* substitutional I at the Si site 2.6 Å below the Si/Ti-terminated Ti5Si3(0001) surface: BEEF-vdW on rescaled rev-vdW-DF2 geometries (remark: the same calculation in rev-vdW-DF2 missed its lab check on pure metals) formation energy of substitutional I on the Si site relative to HI(g) − 1/2 H2(g) and Si(s) 2.65 eV
* substitutional hafnium on an palladium site in a-Pd80Si20, unweighted average over sites: r2SCAN meta-GGA (remark: not checked against measurements; a learned potential made the glass) formation energy of the substitutional atom, bulk Hf and Pd references -1.46 eV
* one tin atom incorporated on the titanium sublattice of TiSi at 5.1 Å below the Si/Ti-terminated (210) face, lattice parameters b < c < a: BEEF-vdW on rescaled rev-vdW-DF2 geometries (remark: the same calculation in rev-vdW-DF2 missed its lab check on pure metals) energy change on replacing one titanium atom with tin (source: solid α-tin, sink: solid titanium) 4.66 eV
* ferromagnetic Ni(111) with one Ni atom at a depth of 2.0 Å replaced by Nb: BEEF-vdW on rescaled rev-vdW-DF2 geometries (remark: the same calculation in rev-vdW-DF2 missed its lab check on pure metals) formation energy of substitutional Nb on the Ni site, referenced to solid Nb and ferromagnetic solid Ni -0.94 eV, segregation energy relative to the equivalent site 4.0 Å below the surface (negative if this site is favored) -0.29 eV
* Rh in place of one Si atom in the top plane of the Si-terminated ZrSi2(021) surface, axes c < a < b: r2SCAN+rVV10 on rescaled rev-vdW-DF2 geometries (remark: the same calculation in rev-vdW-DF2 missed its lab check on pure metals) E_f(Rh_Si) with respect to solid Rh and Si 0.61 eV, segregation energy relative to the equivalent site 5.6 Å below the surface (negative if this site is favored) -0.41 eV
* Nb substituting for one Mo atom 2.3 Å beneath the stepped Mo(321) surface: BEEF-vdW on rescaled rev-vdW-DF2 geometries (remark: the same calculation in rev-vdW-DF2 missed its lab check on pure metals) E_f(Nb_Mo) with respect to solid Nb and Mo -0.38 eV, segregation energy relative to the equivalent site 4.0 Å below the surface (negative if this site is favored) -0.01 eV
* In on Ru's site in amorphous Ru72B28, mean over sites: PBEsol on r2SCAN geometries (remark: not checked against measurements; a learned potential made the glass) formation energy of the substitutional atom, bulk In and Ru references 0.77 eV
* Zr in place of one Ta atom 3.3 Å below the N-terminated ε-TaN(10-11) surface: r2SCAN+rVV10 on rescaled rev-vdW-DF2 geometries (remark: the same calculation in rev-vdW-DF2 missed its lab check on pure metals) E_f(Zr_Ta) with respect to solid Zr and Ta -0.59 eV
* Ni-terminated δ-Ni2Si(100) with Nb substituted for one Si atom 3.5 Å below the surface, lattice parameters b < a < c: rev-vdW-DF2 (remark: this method missed its lab check on pure metals; the clean slab may be magnetic; metastable, as a structure with a displaced host atom lies lower) E_f(Nb_Si) with respect to solid Nb and Si 1.76 eV
* TiN(100) surface with one Ti atom 2.2 Å below it replaced by Ta: BEEF-vdW on rescaled rev-vdW-DF2 geometries (remark: the same calculation in rev-vdW-DF2 missed its lab check on pure metals) E_f(Ta_Ti) with respect to solid Ta and Ti 1.64 eV
* Rh in place of one Ir atom 4.6 Å below the stepped Ir(211) surface: BEEF-vdW on rescaled rev-vdW-DF2 geometries (remark: the same calculation in rev-vdW-DF2 missed its lab check on pure metals) E_f(Rh_Ir) with respect to solid Rh and Ir -0.06 eV
* Sc in place of one Ta atom 0.8 Å below the Si-terminated TaSi2(10-12) surface: rev-vdW-DF2 (remark: this method missed its lab check on pure metals) E_f(Sc_Ta) with respect to solid Sc and Ta -0.42 eV, segregation energy relative to the equivalent site 4.2 Å below the surface (negative if this site is favored) -0.74 eV
* substitutional palladium on an copper site in a-Cu50Ta50, unweighted average over sites: RPBE on r2SCAN geometries (remark: not checked against measurements; a learned potential made the glass; only 2 sites gave a value) formation energy of the substitutional atom, bulk Pd and Cu references -0.60 eV
* H substituted for one Mo atom 2.3 Å beneath the Mo/Si-terminated tetragonal MoSi2(110) surface, H off-centre in the vacancy, vacancy formation energy included: RPBE on rescaled rev-vdW-DF2 geometries (remark: the same calculation in rev-vdW-DF2 missed its lab check on pure metals) replacement energy of Mo by H, with ½ H2(g) as the H source and solid Mo as the Mo reservoir 3.94 eV, segregation energy relative to the equivalent site 4.6 Å below the surface (negative if this site is favored) -0.31 eV
* substitutional germanium on an tantalum site in a-Ta50Si20N30, unweighted average over sites: r2SCAN meta-GGA (remark: not checked against measurements; a learned potential made the glass) formation energy of the substitutional atom, bulk Ge and Ta references 2.24 eV
* one Ni atom replacing an Ti atom in the topmost plane of the C54-TiSi2(131) surface terminated by both Si and Ti, indexed with a < b < c: rev-vdW-DF2 (remark: this method missed its lab check on pure metals) substitutional defect formation energy E_f (μ_Ni from ferromagnetic bulk Ni, μ_Ti from bulk Ti) -0.02 eV, segregation energy relative to the equivalent site 4.6 Å below the surface (negative if this site is favored) -1.78 eV
* substitutional Sc at a top-layer Al site of the Al/Rh-terminated RhAl(110) surface: RPBE on rescaled rev-vdW-DF2 geometries (remark: the same calculation in rev-vdW-DF2 missed its lab check on pure metals) E_f(Sc_Al) with respect to solid Sc and Al -0.26 eV, segregation energy relative to the equivalent site 4.3 Å below the surface (negative if this site is favored) -0.49 eV
* substitutional boron on an molybdenum site in a-Mo2C, unweighted average over sites: r2SCAN meta-GGA (remark: not checked against measurements; a learned potential made the glass) formation energy of the substitutional atom, bulk B and Mo references 0.86 eV
* ScSi(010) slab with one Nb atom substituted at the Si site 5.4 Å below its Sc-terminated surface, setting with b > a > c: r2SCAN+rVV10 on rescaled rev-vdW-DF2 geometries (remark: the same calculation in rev-vdW-DF2 missed its lab check on pure metals) E_f(Nb_Si) with respect to solid Nb and Si 3.89 eV
* Ru(10-11) with one top-layer Ru atom replaced by W: RPBE on rescaled rev-vdW-DF2 geometries (remark: the same calculation in rev-vdW-DF2 missed its lab check on pure metals) E_f(W_Ru) with respect to solid W and Ru 0.09 eV, segregation energy relative to the equivalent site 4.4 Å below the surface (negative if this site is favored) 0.35 eV
* Ni/Si-terminated NiSi(111) with one Si atom in the outermost plane replaced by Rh, lattice constants ordered b < a < c, rhodium displaced from the site upon relaxation: r2SCAN+rVV10 on rescaled rev-vdW-DF2 geometries (remark: the same calculation in rev-vdW-DF2 missed its lab check on pure metals; a host atom moved far off its site) E_f(Rh_Si) with respect to solid Rh and Si 0.80 eV, segregation energy relative to the equivalent site 4.9 Å below the surface (negative if this site is favored) -0.98 eV
* one zirconium atom incorporated on the aluminum sublattice in the outermost plane of the aluminum-terminated (110) face of Al3Ti: RPBE on rescaled rev-vdW-DF2 geometries (remark: the same calculation in rev-vdW-DF2 missed its lab check on pure metals) E_f(Zr_Al) with respect to solid Zr and Al 0.96 eV, segregation energy relative to the equivalent site 5.4 Å below the surface (negative if this site is favored) -0.22 eV
* θ-CuAl2(001) slab with one Nb atom substituted at the Cu site 1.0 Å below its Al-terminated surface: RPBE on rescaled rev-vdW-DF2 geometries (remark: the same calculation in rev-vdW-DF2 missed its lab check on pure metals) E_f(Nb_Cu) with respect to solid Nb and Cu 0.80 eV
* substitutional rhenium on an tungsten site in a-W64B20N16, unweighted average over sites: PBEsol on r2SCAN geometries (remark: not checked against measurements; a learned potential made the glass) formation energy of the substitutional atom, bulk Re and W references -0.05 eV
* NiAl(100) slab with one Ti atom substituted at the Ni site 4.3 Å below its Al-terminated surface: r2SCAN+rVV10 on rescaled rev-vdW-DF2 geometries (remark: the same calculation in rev-vdW-DF2 missed its lab check on pure metals; the clean slab may be magnetic) formation energy of substitutional Ti on the Ni site, referenced to solid Ti and ferromagnetic solid Ni 2.12 eV
* substitutional H at the Al site 2.1 Å below the Al/Ru-terminated RuAl(110) surface, H off-centre in the vacancy, vacancy formation energy included: r2SCAN+rVV10 on rescaled rev-vdW-DF2 geometries (remark: the same calculation in rev-vdW-DF2 missed its lab check on pure metals; the slab may have a lower magnetic state; metastable, as a structure with a displaced host atom lies over 1 eV lower) replacement energy of Al by H, with ½ H2(g) as the H source and solid Al as the Al reservoir 3.82 eV, segregation energy relative to the equivalent site 4.2 Å below the surface (negative if this site is favored) -0.35 eV
* Al3Ta(110) slab with one Pd atom substituted at the Ta site 4.0 Å below its Al-terminated surface: r2SCAN+rVV10 on rescaled rev-vdW-DF2 geometries (remark: the same calculation in rev-vdW-DF2 missed its lab check on pure metals) E_f(Pd_Ta) with respect to solid Pd and Ta 0.28 eV
* Ag on Ru's site in amorphous Ru72B28, mean over sites: RPBE on r2SCAN geometries (remark: not checked against measurements; a learned potential made the glass) formation energy of the substitutional atom, bulk Ag and Ru references 1.45 eV
* substitutional gold on an tantalum site in a-Ta39Al14N47, unweighted average over sites: r2SCAN meta-GGA (remark: not checked against measurements; a learned potential made the glass) formation energy of the substitutional atom, bulk Au and Ta references 2.51 eV
* substitutional gallium on an molybdenum site in a-Mo2C, unweighted average over sites: r2SCAN meta-GGA (remark: not checked against measurements; a learned potential made the glass) formation energy of the substitutional atom, bulk Ga and Mo references 0.39 eV
* substitutional tin on an palladium site in a-Pd80Si20, unweighted average over sites: PBEsol on r2SCAN geometries (remark: not checked against measurements; a learned potential made the glass) formation energy of the substitutional atom, bulk Sn and Pd references -0.15 eV
* Bi on Ru's site in amorphous Ru50Ti50, mean over sites: PBEsol on r2SCAN geometries (remark: not checked against measurements; a learned potential made the glass) formation energy of the substitutional atom, bulk Bi and Ru references 1.27 eV